Formula  Symmetry  System  Functional  Remark  Isotropic hyperfine parameter a for ²⁷Al [MHz]  ²⁷Al dipolar hyperfine coupling b (A_∥ = a_iso + 2b) [MHz]
α-aluminium oxide  R3̄c  Al-site vacancy, charge +2, spin 3/2, about C1 symmetry, nucleus: Al with 6 O at 1.82 to 1.99 Å, 1.94 Å from the atom with the most spin  r2SCAN on HSE06 geometries  a lower, rearranged state exists; the state is in doubt; the isotropic part lacks core polarization  -7.03  0.36
aluminum nitride (AlN)  -  defect pair of a C atom occupying a N lattice site and a N-site vacancy, charge +1, spin 1/2, about Cs symmetry, nucleus: Al with 3 N at 1.83 to 1.85 Å, with the most spin, mean of 2 alike  DFT-HSE06  the isotropic part lacks core polarization  54.2  12.4